bare Cu(111), ordered monolayer of the carboxylic acid C7HF5O2 (R-COOH → RCOO* + ½ H2, R = pentafluorophenyl), 2.6 molecules per nm², 1 per cell by rev-vdW-DF2 (remark: not checked against measurements) => grafting energy per molecule from the vapour onto the ungrafted surface (favourable when negative) -0.82 eV, monolayer formation energy per unit area from the uncoated surface and the gas (negative if favourable) -2.1 eV/nm², WF of the uncoated surface 5.08 eV
bare (0001)-oriented α-Al2O3 substrate, ordered monolayer of the sulfonic acid C6H6O3S (R-SO3H → RSO3* + H*, R = phenyl, H* on a surface anion), coverage 2.56 molecules nm⁻², 1 per surface cell by optB88-vdW on rev-vdW-DF2 geometries (remark: not checked against measurements) => grafting energy per molecule from the vapour onto the ungrafted surface (favourable when negative) -3.51 eV
bare m-HfO2(-111) surface, ordered monolayer of the thiol C6HF5S (R-SH → RS* + H*, R = pentafluorophenyl, H* on a surface anion), coverage 3.44 molecules nm⁻², 3 per surface cell by optB88-vdW on rev-vdW-DF2 geometries (remark: not checked against measurements) => grafting energy per molecule from the vapour onto the ungrafted surface (favourable when negative) -1.81 eV
bare Mo(110), ordered monolayer of the phosphonic acid C4H11O3P (R-PO(OH)2 → RPO3* + H2, R = butyl), 4.09 molecules per nm², 2 per cell by BEEF-vdW on rev-vdW-DF2 geometries (remark: not checked against measurements) => grafting energy per molecule from the vapour onto the ungrafted surface (favourable when negative) -3.09 eV, WF of the uncoated surface 4.79 eV
bare Cu2O(111), ordered monolayer of the phosphonic acid C12H11O3P (R-PO(OH)2 → RPO3H* + H*, R = biphenyl-4-yl, H* on a surface anion), 4.84 molecules per nm², 3 per cell by rev-vdW-DF2 (remark: not checked against measurements; a non-stoichiometric surface may be more stable; not every molecule is bonded to the surface; protons moved, so the layer isn't quite the equation's product; includes a rearrangement of the surface) => grafting energy per molecule from the vapour onto the ungrafted surface (favourable when negative) -2.55 eV, monolayer formation energy per unit area from the uncoated surface and the gas (negative if favourable) -12.3 eV/nm²
bare W(110), ordered monolayer of the alkyne C8H6 (R-C≡CH → RCC* + ½ H2, R = phenyl), 4.72 molecules per nm², 2 per cell by optB88-vdW on rev-vdW-DF2 geometries (remark: not checked against measurements) => grafting energy per molecule from the vapour onto the ungrafted surface (favourable when negative) -3.88 eV
pristine (100) face of TiN, ordered monolayer of the alkyne C6H10 (R-C≡CH → RCC* + ½ H2, R = butyl), coverage 3.74 molecules nm⁻², 1 per surface cell by rev-vdW-DF2 (remark: not checked against measurements) => grafting energy per molecule from the vapour onto the ungrafted surface (favourable when negative) -0.65 eV, monolayer formation energy per unit area from the uncoated surface and the gas (negative if favourable) -2.4 eV/nm², WF of the uncoated surface 3.20 eV
bare Ru(0001), ordered monolayer of the alcohol C4H10O (R-OH → RO* + ½ H2, R = butyl), 4.54 molecules per nm², 2 per cell by optB88-vdW on rev-vdW-DF2 geometries (remark: not checked against measurements) => grafting energy per molecule from the vapour onto the ungrafted surface (favourable when negative) -1.16 eV
hydroxylated α-cristobalite SiO2(101) with 4.9 OH/nm² as single silanols, ordered monolayer of the aminosilane C10H16F9NSi (O-H* + R-SiMe2(NMe2) → O-SiMe2R* + HNMe2, R = 1H,1H,2H,2H-perfluorohexyl), coverage 2.45 molecules nm⁻², 2 per surface cell by rev-vdW-DF2 (remark: not checked against measurements) => grafting energy per molecule from the vapour onto the ungrafted surface (favourable when negative) -1.11 eV, monolayer formation energy per unit area from the uncoated surface and the gas (negative if favourable) -2.7 eV/nm²
bare m-WO3(001) surface, ordered monolayer of the thiol C11H22S (R-SH → RS* + H*, R = undec-10-enyl, H* on a surface anion), coverage 3.69 molecules nm⁻², 2 per surface cell by optB88-vdW on rev-vdW-DF2 geometries (remark: not checked against measurements; protons moved, so the layer isn't quite the equation's product) => grafting energy per molecule from the vapour onto the ungrafted surface (favourable when negative) -2.15 eV